First-principles data

[PBE+D4] monoclinic ordered AlP₀.₅As₀.₂₅Sb₀.₂₅ (No. 8), (010) facet, film thickness 4.1 Å: ionization energy = 5.84 eV
[PBEsol] monoclinic tantalum niobium oxide (TaNbO₅) (No. 8), (010) facet, film thickness 7.7 Å: ionization energy = 6.50 eV
[PBE+D3(BJ)] rhombohedral ordered Sn₀.₂₅Si₀.₂₅Ge₀.₅ (No. 160), (112̄0) facet, H-capped slab of thickness 4.1 Å: ionization energy = 4.86 eV
[optB88-vdW] BAlN₂, slab model of the (112̄0) surface, with a thickness of about 9 Å, orientation given in the ordered crystal's own axes: ionization energy = 5.33 eV
[PBE] InGaP2 (Pmn21), (100) surface, 6.1 Å film: ionization energy = 5.52 eV
[PBEsol] Ge, (111) facet, H-capped slab of thickness 13.1 Å: ionization energy = 4.40 eV
[PBE] tetragonal ordered AlP₀.₆Sb₀.₄ (No. 119), (100) facet, film thickness 8.1 Å: ionization energy = 5.02 eV
[HSE06@PBE] rhombohedral ordered NaLiTe₀.₅Se₀.₅ (No. 160), (112̄0) facet, film thickness 7.1 Å: ionization energy = 5.14 eV